Calculated properties

formula, space group, case, method, remark, result, experiment
Zr2WSi2, P4/mbm, -, OFR2, -, ΔEf -0.74 eV/atom, -
WCrO4, Cmmm, "Sb substituting for W, 1 in 4", r2SCAN meta-GGA, "not the ground state; doubtful: the cells may differ in a second way, such as a distortion that only some of them made, so their differences needn't come from the stated change", density of states N(E) averaged over approximately EF ± 0.4 eV 0.117 states/eV per atom; near-EF spin polarization 49.17 %; total spin moment per cell 13 μ_B, -
La₃In₂Ga(101̄0), P3̄m1, 14.1 Å thick film, HSE06 hybrid DFT, -, theoretical E_gap 0.00 eV, -
HfWO4, P4/nmm, "(100) surface, 5.3 Å film", r2SCAN meta-GGA, "doubtful: the cells may differ in a second way, such as a distortion that only some of them made, so their differences needn't come from the stated change", surface energy γ 1.86 J/m2, -
MoGa₃, P4₂/mnm, -, r2SCAN+D3(BJ)-ATM, -, theoretical energy gap between occupied and unoccupied states 0.183 eV, -
Pd₂Au₈Al, P1̄, "neutral Au vacancy (site 4 of 4), calculated in a cell of 33 atoms", HISS, -, density of states N(E) averaged over approximately EF ± 0.4 eV 0.264 states/eV per atom, -
PtTaNbTe6, Cm, -, vdW-DF-C09, -, theoretical E_gap 0.00 eV, -
Ga₂BAs₃(100), I4̄m2, 5.6 Å thick film, HSE06 hybrid DFT, -, theoretical E_gap 0.00 eV, -
akimotoite (magnesium metasilicate), R3̄, -, PBEsol+D3, -, theoretical largest gap near EF 6.115 eV; theoretical energy gap between occupied and unoccupied states 6.115 eV, "MgSiO3 (enstatite, Pbca): band gap 8.8 eV (300 K, normal-incidence specular reflectance)"
Ti₃AlGa, Cm, -, DFT (PBEsol), -, density of states N(E) averaged over approximately EF ± 0.4 eV 0.919 states/eV per atom; near-EF spin polarization -1.26 %; maximum atom-resolved spin moment 0.345 μ_B; mixing energy relative to Ti₃Al₂ and Ti₃Ga₂ in the R3̄m structure 1.355 meV/atom, -
Ga₂Al₂B₃P₇, Cm, "neutral antisite Ga on the Al sublattice (site 1 of 2), calculated in a cell of 42 atoms", HSE06 hybrid DFT, -, theoretical largest gap near EF 1.310 eV; theoretical energy gap between occupied and unoccupied states 1.310 eV, -
SrYGa, P4/nmm, "neutral H interstitial, calculated in a cell of 24 atoms", r2SCAN+SOC, "doubtful: the cells may differ in a second way, such as a distortion that only some of them made, so their differences needn't come from the stated change", density of states N(E) averaged over approximately EF ± 0.4 eV 0.450 states/eV per atom, -
ordered Cd₀.₅Zn₀.₅S, -, "(110)-oriented film, film thickness ca. 10 Å, Miller–Bravais indices {21-30} in the underlying hexagonal lattice", HISS, -, EA 3.69 eV, -
Sr2MgIr4Ge3, P-4m2, "Zn substituting for Mg, 1 in 4", r2SCAN meta-GGA, -, density of states N(E) averaged over approximately EF ± 0.4 eV 0.357 states/eV per atom, -
NiSbTe(001), P2₁3, 12.5 Å thick film, r2SCAN meta-GGA, -, work function φ 4.64 eV, -
MgZn₆O₇, R3m, "neutral antisite Mg on the Zn sublattice (site 5 of 6), calculated in a cell of 42 atoms", BLYP, -, theoretical largest gap near EF 1.162 eV; theoretical energy gap between occupied and unoccupied states 1.162 eV, -
MgYPt₂, Fm3̄m, "neutral Y vacancy, calculated in a cell of 32 atoms", r2SCAN meta-GGA, -, density of states N(E) averaged over approximately EF ± 0.4 eV 0.376 states/eV per atom, -
BaAuSb, P6₃/mmc, "neutral Sb vacancy, 24-atom supercell, referenced to the pure elements", PET-MAD-S 1.6 (machine-learned potential), -, defect formation energy 2.72 eV, -
Hf4GeSi, P4/mcc, "(101) surface, 10.2 Å film", r2SCAN meta-GGA, -, surface energy γ 2.23 J/m2, -
Na₂H₄AlO₄Cl, P4/nmm, "substitutional N on the O site, substitution level 1/16", BLYP, -, total spin moment per cell 1 μ_B; maximum atom-resolved spin moment 0.826 μ_B, -
MnFeSi(101̄0), P6̄2m, 10.9 Å thick film, DFT (PBEsol), -, mean NN distance 2.333 Å; vertical distance between the film's topmost and bottommost nuclei 9.581 Å; shortest interatomic distance 2.246 Å, -
FrCoF₃, P6₃/mmc, "substitutional Fe on the Co site, substitution level 1/6", DFT (PBEsol), -, density of states N(E) averaged over approximately EF ± 0.4 eV 0.613 states/eV per atom; near-EF spin polarization -100 %; total spin moment per cell 19 μ_B; maximum atom-resolved spin moment 3.717 μ_B, -
Mg₃Cd₃Se₄Te₂, P3m1, "substitutional Bi on the Te site (next to 4 Cd), substitution level 1/8", DD-r2SCANH, -, theoretical largest gap near EF 0.619 eV; theoretical energy gap between occupied and unoccupied states 0.000 eV, -
Pb₆CdTe₇, I4/mmm, "neutral Pb vacancy (site 3 of 3), calculated in a cell of 28 atoms", DFT (PBEsol), "doubtful: the moment doesn't fit the electron count, so bands are partly filled on this k-mesh", total spin moment per cell 0.860 μ_B; maximum atom-resolved spin moment 0.227 μ_B, -